- amorphous InGaZnO4, Zn atom (bonded to 4 O and 1 H; to 5 O without the defect; 2.15 Å from the defect) at an O vacancy holding one H (charge +1; as H on metal; the missing O was bonded to 1 In, 2 Ga and 1 Zn; nearest metals Ga at 1.8 Å, Zn at 2.1 Å, In at 2.3 Å, Ga at 2.3 Å and Ga at 3.4 Å): HSE06 on r²SCAN geometries (remark: such values missed their lab check; a learned potential made the glass) quadrupole coupling C_Q of ⁶⁷Zn 29.7 MHz